crystal & system & method & remark & AR_↑ [fΩ m²] & spin-down specific resistance [fΩ m²] \\
\hline
Mo at the Σ9 (221)[1-10] symmetric tilt grain boundary in fcc Cu & solute in place of Cu, solute density per area 1.3 nm⁻² & PBEsol + Landauer transport & the same calculation in r2SCAN missed its lab check on pure metals' clean boundaries; what a magnetic solute adds depends strongly on the functional; the functionals differ on the solute's moment; may not be converged; its magnetic state is unsure & 1.12 & 1.12 \\
Co at the Σ11 (113)[1-10] symmetric tilt grain boundary in fcc Rh & substituting for Rh, 1.19 solute atoms per nm² & r²SCAN + Landauer transport & this method missed its lab check on pure metals' clean boundaries; what a magnetic solute adds depends strongly on the functional; may not be converged & 0.462 & 0.436 \\
Mn_Ru substitution at the Σ3 (111)[1-10] STGB in CsCl-type RuAl & 1.62 at/nm² of solute & LDA + Landauer transport & the same calculation in r2SCAN missed its lab check on pure metals' clean boundaries; what a magnetic solute adds depends strongly on the functional; may not be converged & 2.72 & 3.34 \\
manganese at a Σ19 [1-10](116) symmetrical tilt grain boundary in body-centered cubic molybdenum & solute in place of Mo, solute density per area 3.27 nm⁻² & PBEsol + Landauer transport & the same calculation in r2SCAN missed its lab check on pure metals' clean boundaries; what a magnetic solute adds depends strongly on the functional; the functionals differ on the solute's moment; may not be converged; the boundary changed form in its last relaxation; its magnetic state is unsure & 1.32 & 1.32 \\